Computed values

a 6-atom Mg cluster on α-cristobalite SiO2(101) with 4.9 single silanols per nm², lowest heaped or upright form / r2SCAN+rVV10 (remark: may include a change of the surface itself) / shortest Mg-Mg distance within the cluster 2.91 Å / shortest distance to a surface O atom 2.15 Å / net Bader charge on the cluster 0.64 e / net Hirshfeld spin moment on the cluster 0.0 μB / adhesion energy against the free cluster frozen in this shape (positive if bound) 1.62 eV